Calculated properties

Calculations on an O atom (neighbours Ga at 1.90 Å (which has 5 O), Ga at 1.91 Å (5 O), In at 2.16 Å (6 O), In at 2.26 Å (6 O)) in glassy InGaZnO₄ (defect-free, melt-quenched sample 8, broadened by 1 eV, energy scale aligned to the experimental peak of ZnO) with LAK with a full core hole on r2SCAN geometries (remark: not checked against measurements; a learned potential made the glass) yield a peak cross-section of the O K-edge absorption (1st of 2 peaks) of 1.06 Mb and a peak cross-section of the O K-edge absorption (2nd of 2 peaks) of 0.94 Mb.